First-principles data

* Ti(10-10)/1L SnS₂ junction: r2SCAN+rVV10 with HSE06 band edges (remark: the sheet didn't stay whole; this method failed a lab check: a barrier's change between two contacts, against spectra) φBn 0.0165 eV, φBp 2.45 eV
* KCl(100)/cubic CdSe(100) stack: r2SCAN+rVV10 with HSE06 band edges valence-band offset (KCl minus CdSe) -2.49 eV, conduction-band offset (KCl minus CdSe) 2.71 eV
* film of PrAlO₃(11-20) on Rb₂S₃(100): r2SCAN+rVV10 ideal work of separation (W_sep) 0.644 J/m2, minimum distance across the interface d_min 2.49 angstrom, interface dipole potential 1.06 eV
* C11b FeAl₂: r2SCAN atomic volume 12.6 Å³/atom
* film of WSi₂(001) on ZrSe₂(0001): r2SCAN+rVV10 minimum distance across the interface d_min 2.44 angstrom, interface dipole potential -0.640 eV
* double perovskite Ba2NiMoO6 in Fm-3m: r2SCAN+U bulk modulus K 144 GPa
* Y on InAlP2(001): r2SCAN γ_int -2.97 J/m2
* Ra₃Lu₄O₉ in R-3m: a fit to the RPA's screening (on r2SCAN's bands) screening parameter μ 1.41 Å⁻¹
* film of Ba₂NF(10-14) on ZnCr₂O₄(100): r2SCAN+rVV10 minimum distance across the interface d_min 1.73 angstrom, interface dipole potential -3.12 eV
* MgPd(110)/SrSiO₃(11-1): r2SCAN+rVV10 with HSE06 band edges (remark: this method failed a lab check: a barrier's change between two metals on one substrate) φBn 1.58 eV, φBp 4.87 eV
* Ge(111)/rhombohedral InSe(0001) stack: r2SCAN+rVV10 with HSE06 band edges valence-band offset (Ge minus InSe) 0.839 eV, conduction-band offset (Ge minus InSe) 0.386 eV
* Sc₆Co₂Si in P-62m: r2SCAN G-modulus 25 GPa, tensile modulus 68 GPa
* film of Sr(0001) on Cu(100), fit 2: r2SCAN+rVV10 ideal work of separation (W_sep) 1.98 J/m2, minimum distance across the interface d_min 2.76 angstrom, work function of Sr minus that of Cu -1.79 eV
* Cu₂WS₄/HfS₂ heterobilayer: r2SCAN+rVV10 with HSE06 band edges (remark: this method failed a lab check: barrier for holes) valence-band offset (HfS₂ minus Cu₂WS₄) -0.503 eV
* Cu(001)/monoclinic tungsten trioxide-structured WO₃(001) interface: r2SCAN+rVV10 (remark: this method failed a lab check: a work of adhesion's change between two substrates) separation work 0.900 J/m2, Wad (capped at 2γ_metal) 0.897 J/m2, angle of contact 124 °
* P4/mmm MnGa(001) on Fd-3m CoAl2O4(110), fit 2: r2SCAN+rVV10 (remark: this method failed a lab check: work of separation) ideal work of separation (W_sep) 1.77 J/m2
* Pmmn Cu3Sn(001) on Pa-3 PtP2(100): r2SCAN+rVV10 minimum distance across the interface d_min 2.22 angstrom, interface dipole potential -0.707 eV
* CaGe on Ge(111): r2SCAN with HSE06 band edges φBn 0.621 eV, φBp 0.0316 eV
* YCoSi₂ in Cmcm: r2SCAN+rVV10 work of adhesion Wad on MgO(001) (r2SCAN+rVV10) 0.73 J/m2
* AgInSe₂(110)/K₂S(110) stack: r2SCAN+rVV10 with HSE06 band edges valence-band offset (AgInSe₂ minus K₂S) 0.751 eV, conduction-band offset (AgInSe₂ minus K₂S) -1.72 eV
* CsCu₂Sc₃Se₆ in C2/m: r2SCAN net magnetic moment μ 0.00 μB/atom
* film of VRh₃(100) on RuAs₂(101), fit 2: r2SCAN+rVV10 (remark: this method failed a lab check: work of separation) ideal work of separation (W_sep) 4.08 J/m2
* La3AlGe in Fmmm, (115) surface: r2SCAN γ_surf 0.91 J/m2
* RbSmSe₂(0001)/BaBr₂(001) stack, fit 2: r2SCAN+rVV10 with HSE06 band edges (remark: 4f levels left out) valence-band offset (RbSmSe₂ minus BaBr₂) 2.56 eV, conduction-band offset (RbSmSe₂ minus BaBr₂) -0.122 eV
* Pbam Ca2SnO4(010) on P63/mmc BN(0001): r2SCAN+rVV10 ideal work of separation (W_sep) 0.691 J/m2, minimum distance across the interface d_min 1.53 angstrom, interface dipole potential -1.54 eV
* film of SrP(10-10) on Gd₃BiO₃(100): r2SCAN+rVV10 ideal work of separation (W_sep) 1.07 J/m2, minimum distance across the interface d_min 2.37 angstrom, interface dipole potential -0.434 eV
* Ca₃BiN(100)/Sr₄As₂O(001) stack: r2SCAN+rVV10 with HSE06 band edges valence-band offset (Ca₃BiN minus Sr₄As₂O) 1.72 eV, conduction-band offset (Ca₃BiN minus Sr₄As₂O) 0.683 eV
* PtAl(100)/In₂O₃(100), fit 2: r2SCAN+rVV10 with HSE06 band edges (remark: this method failed a lab check: a barrier's change between two metals on one substrate) φBn -0.146 eV, φBp 2.75 eV
* MoSe₂(0001)/PbS(100) stack: r2SCAN+rVV10 with HSE06 band edges valence-band offset (MoSe₂ minus PbS) -0.881 eV, conduction-band offset (MoSe₂ minus PbS) 0.0771 eV
* film of Au(111) on CaPtF₆(11-20), fit 2: r2SCAN+rVV10 (remark: this method failed a lab check: work of separation) ideal work of separation (W_sep) 0.377 J/m2
* Fm-3m Pt(100) on Fm-3m TbN(100): r2SCAN+rVV10 with HSE06 band edges (remark: this method failed a lab check: a barrier's change between two metals on one substrate; 4f levels left out) φBn 0.283 eV, φBp 0.446 eV
* film of Hf(0001) on MgSe₂(100): r2SCAN+rVV10 (remark: this method failed a lab check: work of separation) ideal work of separation (W_sep) 3.10 J/m2